Computed values

At the hybrid DFT (HSE06) level, Cr on Si's site in diamond cubic Si [Fd-3m] (charge -1, spin 3/2, about C3v symmetry, nucleus: Si with 3 Si at 2.32 Å and 1 Cr at 2.43 Å, 2.43 Å from the atom with the most spin) (remark: the isotropic part lacks core polarization) shows a weakest principal silicon-29 hyperfine coupling of 34.7 MHz, a ²⁹Si A-tensor principal component of second-largest magnitude of 34.7 MHz and a largest-magnitude principal component of A(²⁹Si) of 35.3 MHz.

According to hybrid DFT (HSE06), Fe on the Si site (Fe(Si)) in beta-Si3N4 (charge -2, spin 2, about Cs symmetry, nucleus: Si with 4 N at 1.65 to 1.75 Å, 3.08 Å from the atom with the most spin) (remark: the isotropic part lacks core polarization) has a weakest principal silicon-29 hyperfine coupling of -0.38 MHz, a ²⁹Si A-tensor principal component of second-largest magnitude of -0.48 MHz and a largest-magnitude principal component of A(²⁹Si) of -1.63 MHz.

At the hybrid DFT (HSE06) level, a Si–H defect pair (Si(C)–H(i)) in 4H-SiC [P6_3mc] (4H polytype, charge 0, spin 1/2, on the hexagonal site of C, about Cs symmetry, nucleus: Si with 3 C at 1.87 Å and 1 Si at 2.15 Å, 2.5 Å from the atom with the most spin, mean of 2 alike) (remark: this charge is never the stable one; the isotropic part lacks core polarization) shows a weakest principal silicon-29 hyperfine coupling of -26.6 MHz, a ²⁹Si A-tensor principal component of second-largest magnitude of -27.0 MHz and a largest-magnitude principal component of A(²⁹Si) of -35.3 MHz.